Simulation summary

## Pt3S2Se4 (C2/m), neutral Pt on the S site (PtS), 27-site supercell
GGA-PBEsol results
mean outward NN displacement Δr around the defect: -0.024 Å
maximum host-atom displacement: 0.263 Å

## V2NbTe6 (C2/m), neutral V vacancy, 27-atom cell
GGA-PBEsol results
mean outward NN displacement Δr around the defect: -0.091 Å
maximum host-atom displacement: 0.430 Å

## Ru2Si (Pnma), neutral Ru vacancy (site 2 of 2), 24-atom cell
GGA-PBEsol results
mean outward NN displacement Δr around the defect: -0.051 Å
maximum host-atom displacement: 0.234 Å

## N5Sc4Y (C2/m), neutral Sc vacancy (VSc) (site 2 of 2), 30-site supercell
GGA-PBE results
mean outward NN displacement Δr around the defect: 0.180 Å
maximum host-atom displacement: 0.232 Å

## FeNi4Pd2Pt (Pmm2), neutral Ni vacancy (VNi) (site 2 of 4), biaxial ε∥ = -0.5% on (010) ≡ {100}_tet, 32 atoms/cell
GGA-PBEsol results
mean outward NN displacement Δr around the defect: -0.009 Å
maximum host-atom displacement: 0.047 Å

## chalcopyrite GeP2Zn (I-42d), neutral Zn on the Ge site (ZnGe), 32-site supercell
r2SCAN meta-GGA results
mean outward NN displacement Δr around the defect: 0.016 Å
maximum host-atom displacement: 0.062 Å

## cubic antiperovskite ClNa3O, neutral Cl vacancy (VCl), 40-site supercell
r2SCAN meta-GGA results
mean outward NN displacement Δr around the defect: 0.021 Å
maximum host-atom displacement: 0.021 Å

## PtSSe (P3m1), neutral Pt vacancy (VPt) (site 3 of 4), 36-site supercell
PBE+D3(BJ) results
mean outward NN displacement Δr around the defect: 0.074 Å
maximum host-atom displacement: 0.179 Å

## In3Ga3Al2N8 (Cm), neutral In vacancy (site 3 of 3), 32-atom cell
GGA-PBE results
mean outward NN displacement Δr around the defect: 0.106 Å
maximum host-atom displacement: 0.147 Å

## MnZnO2 (P1), neutral Zn vacancy (site 1 of 2), 32-atom cell
GGA-PBE results
mean outward NN displacement Δr around the defect: 0.355 Å
maximum host-atom displacement: 0.548 Å

## C5Ti8 (R-3m), neutral C vacancy (VC) (site 3 of 3), 26-site supercell
GGA-PBEsol results
mean outward NN displacement Δr around the defect: 0.059 Å
maximum host-atom displacement: 0.068 Å

## defect chalcopyrite CdIn2Te4, neutral In on the Cd site (InCd), 35-site supercell
GGA-PBEsol results
mean outward NN displacement Δr around the defect: 0.023 Å
maximum host-atom displacement: 0.043 Å